DFT results

We ran DFT-r2SCAN on Lu3Os8B6 (Fmmm, No. 69) and found that its net magnetic moment μ is 0.00 μ_B/atom.
When (C4H6N2Br)Br (P21/m, No. 11) is calculated with r²SCAN+D4, the net magnetic moment μ is 0.00 μ_B/atom.
When BaHgSe2 (Pmc21, No. 26) is calculated with HSEsol, the net magnetic moment μ is 0.00 μ_B/atom.
We ran DFT-r2SCAN on NaCuZnS2 (P2/m, No. 10) and found that its net magnetic moment μ is 0.00 μ_B/atom.
We ran DFT-r2SCAN on Ta4Co2N (Fd-3m, No. 227) and found that its net magnetic moment μ is 0.43 μ_B/atom.
We ran r²SCAN+U+rVV10 on CoWCl5 (C2/m) and found that its net magnetic moment μ is 0.00 μ_B/atom.
When PbNbS2 (P63/mmc, No. 194) is calculated with DFT-r2SCAN, the net magnetic moment μ is 0.00 μ_B/atom.
When BaZnAl (P-6m2, No. 187) is calculated with DFT (LDA), the net magnetic moment μ is 0.00 μ_B/atom.